Simulation summary

ωB97X-D3(BJ) run on transition state of the gas-phase protolysis Ru(acac)2(CO)2 + N2H4 → Ru(NH2NH)(acac)(CO)2 + Hacac, singlet path; Hacac: acetylacetone (enol), acac: acetylacetonate finished: magnitude of ν_imag = 102 cm⁻¹, net Hirshfeld charge on the first reactant moiety = 0.13 e